Simulation summary

Calculations on neutral antisite Cd on the Mg sublattice in tetragonal Cs2MgCdBi2 in P-4m2 (24-atom simulation cell, with respect to the elemental phases) with PET-OMAD-S (machine-learned potential) yield a defect formation enthalpy ΔH_f of 0.5 eV. Calculations on a neutral Ba monovacancy (4-fold site) in tetragonal Ba3PtO4 in I4/mmm (32-atom host supercell) with PBEsol+SOC (remark: doubtful: the moment doesn't fit the electron count, so bands are partly filled on this k-mesh) yield a total magnetic moment per cell of 0.806 μB, a maximum atom-resolved spin moment of 0.114 μB and a maximum absolute local orbital moment of 0.127 μB. Calculations on a neutral Se monovacancy (site 3 of 6) in monoclinic Ag3In2GaSe6 in C2 (24-atom simulation cell, with respect to the elemental phases) with SevenNet-0 (machine-learned potential) yield a defect formation enthalpy ΔH_f of 2.1 eV. With DFT-LDA, we obtain for the (100) surface of PtAl3 in Pnma (10.2 Å film) (remark: doubtful: it includes the strain energy of another functional's geometry) a surface energy γ of 1.7 J/m2. With r2SCAN meta-GGA, we obtain for neutral antisite Ni on the Cu sublattice in tetragonal Rh3Ni3Cu2Al8 in P4/mmm (32-atom host supercell) a mean outward NN displacement Δr around the defect of -0.033 Å and a maximum atomic displacement in the host lattice of 0.043 Å. Calculations on orthorhombic MoCuRu3Ni3 in Pmm2 with vdW-DF2 yield a volume of 14 Å³/atom. With DFT (PBEsol), we obtain for a neutral Na monovacancy (site 1 of 2) in orthorhombic ordered Na0.75Li0.25I in Cmmm (32-atom simulation cell, with respect to the elemental phases) a defect formation enthalpy ΔH_f of 3.5 eV. Calculations on the (110) surface of cubic TiNiCuAl in F-43m (6.2 Å thick film) with r2SCAN meta-GGA yield a mean nearest-neighbour (NN) spacing of 2.491 Å, a slab thickness d between the centres of the outermost atoms of 4.210 Å and a minimum distance between any two atoms of 2.423 Å. Calculations on the (110) surface of double perovskite Ba2CaTeO6 (5.9 Å thick film) with MS0 yield a CBM depth below vacuum of 2.4 eV. With r2SCAN meta-GGA, we obtain for a Mn substitutional on Cu (next to 4 Co and 8 Cu) in tetragonal Co3AgCu3 in I4mm (sublattice concentration 1/15) an electronic DOS in a window of about ±0.4 eV centered on the Fermi energy of 0.533 states/eV per atom, a spin polarisation near the Fermi level of -51.39 %, a total magnetic moment per cell of 31.47 μB and a maximum atom-resolved spin moment of 3.773 μB. With DFT (PBEsol), we obtain for a neutral Ga monovacancy in rhombohedral Sc4Rh2PtGa in R-3m (32-atom simulation cell, with respect to the elemental phases) a defect formation enthalpy ΔH_f of 1.4 eV. Calculations on the (010) surface of monoclinic ZnBi2F8 in C2/m (3.7 Å thick film) with PET-MAD-S 1.6 (machine-learned potential) yield a surface energy γ of 0.4 J/m2. With SOGGA, we obtain for a neutral O monovacancy (next to 1 Cu) in orthorhombic YCuO3 in Pnma (40-atom simulation cell, with respect to the elemental phases) (remark: doubtful: it includes the strain energy of another functional's geometry) a defect formation enthalpy ΔH_f of 1.6 eV. With HISS+SOC, we obtain for the (010) surface of monoclinic La2NiAgZn in P21/m (6.7 Å thick film) (remark: doubtful: it includes the strain energy of another functional's geometry) a surface energy γ of 1.0 J/m2. Calculations on a sheet of CdMn2Br6 with HISS yield a VBM depth below vacuum of 8.0 eV. With r2SCAN meta-GGA, we obtain for neutral C in an interstitial position in tetragonal Ba3Ta2O7 in I4/mmm (24-atom simulation cell, with respect to the elemental phases) a defect formation enthalpy ΔH_f of 2.1 eV. With r²SCAN+rVV10, we obtain for neutral antisite Cd on the K sublattice (8-fold site) in rhombohedral K4CdCl6 in R-3c (44-atom host supercell) a total magnetic moment per cell of 1 μB and a maximum atom-resolved spin moment of 0.489 μB. With r2SCAN meta-GGA, we obtain for a Sn substitutional on Zn in tetragonal Mg6IrZn in I4/mmm (sublattice concentration 1/9) a unit-cell edge length a of 4.554 Å, a cell parameter along the c axis of 14.52 Å, an average distance from the dopant site to its 8 nearest neighbors of 2.855 Å and a change in cell volume per atom of 0.459 %. With HSE06 hybrid DFT, we obtain for a film, in (001) orientation, of Au2Al (slab thickness of about 11 Å) an electronic DOS in a window of about ±0.2 eV centered on the Fermi energy of 0.202 states/eV per atom. With r2SCAN meta-GGA, we obtain for an In substitutional on Ge (site 7 of 9) in trigonal Sn2Ge9Si in P3m1 (sublattice concentration 1/36) (remark: doubtful: the moment doesn't fit the electron count, so bands are partly filled on this k-mesh) a total magnetic moment per cell of 0.506 μB and a maximum atom-resolved spin moment of 0.025 μB. Calculations on triclinic ordered SnSe0.25S0.75 in P1 with rev-vdW-DF2 yield an enthalpy of mixing ΔH_mix from the Cmc21 end members SnS and SnSe of 4.750 meV/atom. Calculations on a Ru substitutional on Rh in orthorhombic CrIr2Rh in Ama2 (sublattice concentration 1/8) with SevenNet-l3i5 (machine-learned potential) yield a substitutional energy of 0.1 eV. With HSE06 hybrid DFT, we obtain for the (100) surface of HfZr5C4 in C2/m (6.9 Å film) a calculated E_g of 0.0 eV. Calculations on a neutral In monovacancy (site 2 of 4) in monoclinic ordered InP0.5As0.5 in Cc (32-atom host supercell) with optB86b-vdW yield a calculated energy gap between occupied and unoccupied states of 0.000 eV. Calculations on the (110) surface of tetragonal Co3Zn in P4/mmm (3.6 Å thick film) with r2SCAN meta-GGA yield a mean nearest-neighbour (NN) spacing of 2.412 Å, a slab thickness d between the centres of the outermost atoms of 2.143 Å and a minimum distance between any two atoms of 2.364 Å. With SevenNet-0 (machine-learned potential), we obtain for tetragonal MnFe3PtNi3 in P4mm (remark: without LO-TO splitting) a highest-frequency Γ mode without LO–TO splitting of 322 1/cm. With DFT-LDA, we obtain for neutral O in an interstitial position in hexagonal CaPt3B in P-6m2 (30-atom host supercell) an electronic DOS in a window of about ±0.4 eV centered on the Fermi energy of 0.285 states/eV per atom. With HSE06 hybrid DFT, we obtain for Ti3Fe5RuSiGe2 in Cm a compression modulus of 249 GPa. Calculations on the (10-10) surface of trigonal RuIr2Co2 in P-3m1 (9.2 Å thick film) with mBEEF (remark: doubtful: it includes the strain energy of another functional's geometry) yield a surface energy γ of 2.8 J/m2. With MS-B86bl, we obtain for orthorhombic Ta2Ni2GeSi in Pmc21 (remark: doubtful: it includes the strain energy of another functional's geometry) a formation energy from the elements of -0.6 eV/atom. Calculations on neutral antisite Sb on the As sublattice (site 2 of 3) in tetragonal ordered InAs0.875Sb0.125 in I-42m (32-atom host supercell) with DFT (PBEsol) yield a calculated energy gap between occupied and unoccupied states of 0.000 eV. Calculations on Ti3FeRu5Si3 in Imm2 with rev-vdW-DF2 yield a formation energy from the elements of -0.8 eV/atom.